Calculations on interstitial P (P_{i}) diffusion in cubic aluminum (space group Fm-3m) with r²SCAN+rVV10 on rescaled r²SCAN geometries (remark: not checked against measurements; the barrier differs much at the rougher settings that chose the path) yield an Em (3D diffusion, without ZPE) of 0.23 eV and a ZPE-corrected 3D migration barrier (ZPE from r2SCAN) of 0.22 eV.
Calculations on C migration by the interstitial mechanism in Ta4N3 (space group I4/mmm) (on the way C takes a site of N and pushes that atom out) with r²SCAN+rVV10 on rescaled r²SCAN geometries (remark: not checked against measurements; a lower path may have been missed) yield an Em (3D diffusion, without ZPE) of 4.68 eV and a ZPE-corrected 3D migration barrier (ZPE from r2SCAN) of 4.65 eV.
Calculations on I migration by the interstitial mechanism in TaC (space group Fm-3m) (at rest I takes a site of C and pushes that atom out) with PBEsol on rescaled r²SCAN geometries (remark: not checked against measurements; the small cell strains the interstitial, raising its energy; the small cell strains the saddle, raising its energy; a lower path may have been missed) yield an Em (3D diffusion, without ZPE) of 5.28 eV and a ZPE-corrected 3D migration barrier (ZPE from r2SCAN) of 5.27 eV.
Calculations on Br migration by the interstitial mechanism in Ru2Al3 (space group I4/mmm) with r²SCAN+rVV10 on rescaled r²SCAN geometries (remark: not checked against measurements; the small cell strains the interstitial, raising its energy; the small cell strains the saddle, raising its energy; reaching this path from the most stable site may cost more) yield an Em (3D diffusion, without ZPE) of 3.21 eV and a ZPE-corrected 3D migration barrier (ZPE from r2SCAN) of 3.20 eV.
Calculations on interstitial C (C_{i}) diffusion in hexagonal Ti2AlN (space group P63/mmc) (at rest C takes a site of N and pushes that atom out) with RPBE on rescaled r²SCAN geometries (remark: not checked against measurements; the lowest interstitial has a host atom off its site, which may take a high barrier to reach; in the undisturbed crystal it would dissolve less, bind to vacancies more strongly and perhaps move faster; reaching this path from the most stable site may cost more) yield an Em (3D diffusion, without ZPE) of 4.32 eV and a ZPE-corrected 3D migration barrier (ZPE from r2SCAN) of 4.29 eV.
Calculations on interstitial P (P_{i}) diffusion in orthorhombic titanium disilicide (space group Cmcm) (at rest P takes a site of Si and pushes that atom out) with r²SCAN+rVV10 on rescaled r²SCAN geometries (remark: not checked against measurements; the lowest interstitial has a host atom off its site, which may take a high barrier to reach; in the undisturbed crystal it would dissolve less, bind to vacancies more strongly and perhaps move faster; a lower path may have been missed; reaching this path from the most stable site may cost more) yield an Em (3D diffusion, without ZPE) of 1.48 eV and a ZPE-corrected 3D migration barrier (ZPE from r2SCAN) of 1.48 eV.
With RPBE on rescaled r²SCAN geometries, we obtain for interstitial Cl (Cl_{i}) diffusion in cubic hafnium nitride (space group Fm-3m) (at rest Cl takes a site of N and pushes that atom out) (remark: not checked against measurements; the small cell strains the interstitial, raising its energy; the small cell strains the saddle, raising its energy) an Em (3D diffusion, without ZPE) of 1.74 eV and a ZPE-corrected 3D migration barrier (ZPE from r2SCAN) of 1.74 eV.